- B3AsPSb in #8: PET-OMat-S (machine-learned potential) mixing energy relative to B3As2Sb and B3P2Sb in the Imm2 structure 4.057 meV per atom